Calculations on ZrNbSi₂ in Pmmm (lattice fixed to that of ZrHfSi₂) with DFT (LDA) yield an average nearest-neighbor distance ⟨dNN⟩ of 2.701 Å and an average distance from the Nb site to its 12 nearest neighbors of 2.895 Å.

Calculations on MnFe₂Ni₃ in Pmmm (biaxially strained by -3.6% in the (100) plane, cell otherwise fixed) with DFT-PBEsol yield an average nearest-neighbor distance ⟨dNN⟩ of 2.371 Å, a minimum distance from Ni to its nearest neighbors of 2.363 Å and a longest Ni bond length in the first coordination shell of 2.456 Å.

With DFT-PBE, we obtain for TaNbCN in P-6 (+1.5% biaxial strain in the (11-20) plane, other dimensions held) an average nearest-neighbor distance ⟨dNN⟩ of 2.121 Å, a minimum distance from N to its nearest neighbors of 2.039 Å and a longest N bond length in the first coordination shell of 2.272 Å.

With DFT-PBEsol, we obtain for a 2D form of Sn₄S₃Se (biaxial in-plane strain ε = +1.5%) an average nearest-neighbor distance ⟨dNN⟩ of 2.621 Å, an out-of-plane distance between the outermost atoms of 8.252 Å, a minimum distance from Sn to its nearest neighbors of 2.576 Å and a longest Sn bond length in the first coordination shell of 3.127 Å.

With rev-vdW-DF2, we obtain for Ga₂Se₂Te in R3m (lattice fixed to that of Sb₂Se₂Te) an average nearest-neighbor distance ⟨dNN⟩ of 2.752 Å and an average distance from the Ga site to its 6 nearest neighbors of 2.835 Å.

With DFT-PBE, we obtain for SrAgBi in P6₃/mmc (sheared by +3.38% between the [112̄0] and [0001] axes) an average nearest-neighbor distance ⟨dNN⟩ of 3.087 Å, a minimum distance from Ag to its nearest neighbors of 2.856 Å and a longest Ag bond length in the first coordination shell of 2.857 Å.

With DFT-PBE, we obtain for zircon-type YAsO4 in I41/amd (+1.6% uniaxial strain along [100], other dimensions held) an average nearest-neighbor distance ⟨dNN⟩ of 1.824 Å, a minimum distance from Y to its nearest neighbors of 2.327 Å and a longest Y bond length in the first coordination shell of 2.432 Å.

Calculations on TaW₄ in C2/m (biaxially strained by +2.4% in the (001) plane, cell otherwise fixed) with DFT-PBEsol yield an average nearest-neighbor distance ⟨dNN⟩ of 2.756 Å, a minimum distance from Ta to its nearest neighbors of 2.756 Å and a longest Ta bond length in the first coordination shell of 2.827 Å.

With DFT-PBE, we obtain for a 2D form of InGaSe₃ (in-plane uniaxial ε = +1%, ⊥ shortest lattice translation) an average nearest-neighbor distance ⟨dNN⟩ of 2.525 Å, an out-of-plane distance between the outermost atoms of 6.522 Å, a minimum distance from Ga to its nearest neighbors of 2.361 Å, a longest Ga bond length in the first coordination shell of 2.559 Å and a lateral strain ε_lat (in-plane) of -0.325 %.

With DFT-PBE, we obtain for a sheet of WCrO6 an average nearest-neighbor distance ⟨dNN⟩ of 1.725 Å, an out-of-plane distance between the outermost atoms of 6.216 Å, a unit-cell parameter a of 3.585 Å, a cell length b of 3.901 Å and an average distance from the Cr site to its 5 nearest neighbors of 1.856 Å.

Calculations on PtPdSi2 in Pmc21 (-3% biaxial strain in the (001) plane, other dimensions held) with DFT-PBE yield an average nearest-neighbor distance ⟨dNN⟩ of 2.426 Å, a minimum distance from Pt to its nearest neighbors of 2.419 Å and a longest Pt bond length in the first coordination shell of 2.913 Å.

Calculations on TiV₃O₈ in Imm2 with DFT-PBE (remark: doubtful: the cells may differ in a second way, such as a distortion that only some of them made, so their differences needn't come from the stated change) yield an average nearest-neighbor distance ⟨dNN⟩ of 1.864 Å.

Calculations on Co₃Ag in P6̄m2 (lattice fixed to that of Co₃Pd) with DFT-PBEsol yield an average nearest-neighbor distance ⟨dNN⟩ of 2.416 Å and an average distance from the Ag site to its 12 nearest neighbors of 2.618 Å.

With DFT-PBE, we obtain for HfZrO₄ in I4₁/a (sheared by +3% between the [110] and [001] axes) an average nearest-neighbor distance ⟨dNN⟩ of 2.064 Å, a minimum distance from Hf to its nearest neighbors of 2.083 Å and a longest Hf bond length in the first coordination shell of 2.097 Å.

Calculations on PbSnSeTe in P4/mmm (sheared by +1.2% between the [110] and [001] axes) with DFT-PBEsol yield an average nearest-neighbor distance ⟨dNN⟩ of 3.100 Å, a minimum distance from Sn to its nearest neighbors of 3.100 Å and a longest Sn bond length in the first coordination shell of 3.116 Å.

Calculations on HfN in Fm3̄m (lattice fixed to that of NbN) with DFT-PBEsol yield an average nearest-neighbor distance ⟨dNN⟩ of 2.191 Å and an average distance from the Hf site to its 6 nearest neighbors of 2.191 Å.

Calculations on CaMnSb₂ in I4/mmm (lattice fixed to that of BaMnSb₂) with DFT-PBE yield an average nearest-neighbor distance ⟨dNN⟩ of 3.092 Å and an average distance from the Ca site to its 12 nearest neighbors of 3.735 Å.

With DFT-PBE, we obtain for Be₁₂Pt in I4/mmm (+2.25% uniaxial deformation along [001], cell otherwise fixed) an average nearest-neighbor distance ⟨dNN⟩ of 2.171 Å, a minimum distance from Be to its nearest neighbors of 2.111 Å and a longest Be bond length in the first coordination shell of 2.646 Å.

With DFT-PBE, we obtain for Sn₅S₄Se in Immm (lattice fixed to that of Pb₅S₄Se) an average nearest-neighbor distance ⟨dNN⟩ of 2.993 Å and an average distance from the Sn site to its 6 nearest neighbors of 3.025 Å.

With DFT-PBE, we obtain for Zn₂HfGeO₆ in R3̄ (lattice fixed to that of Zn₂HfSnO₆) an average nearest-neighbor distance ⟨dNN⟩ of 2.008 Å and an average distance from the Ge site to its 6 nearest neighbors of 1.981 Å.

With DFT-PBEsol, we obtain for MnPdF₄ in Cmmm (lattice fixed to that of MnNiF₄) an average nearest-neighbor distance ⟨dNN⟩ of 1.960 Å and an average distance from the Pd site to its 6 nearest neighbors of 2.132 Å.

Calculations on MgSnO₂ in P3m1 (lattice fixed to that of MgZnO₂) with DFT-PBEsol yield an average nearest-neighbor distance ⟨dNN⟩ of 1.964 Å and an average distance from the Sn site to its 4 nearest neighbors of 2.163 Å.

Calculations on KTiH₃ in Pm3̄m (lattice fixed to that of KVH₃) with DFT-PBE yield an average nearest-neighbor distance ⟨dNN⟩ of 2.104 Å and an average distance from the Ti site to its 6 nearest neighbors of 1.943 Å.

With DFT-PBE, we obtain for Na₂TaNbO₆ in P4/m (biaxially strained by +3% in the (001) plane, cell otherwise fixed) an average nearest-neighbor distance ⟨dNN⟩ of 2.153 Å, a minimum distance from Na to its nearest neighbors of 2.732 Å and a longest Na bond length in the first coordination shell of 2.944 Å.